Calculated properties

Crystal; Symmetry; System; Method; Remark; Result
SnPt2O6; C2/m; shear strain of +1.5% between the [001] and [010] directions; DFT (LDA); -; computed band gap 1.47 eV
CdHg3ZnTe5; R3m; -; hybrid DFT (HSE06); doubtful: it includes the strain energy of another functional's geometry; formation energy -0.39 eV/atom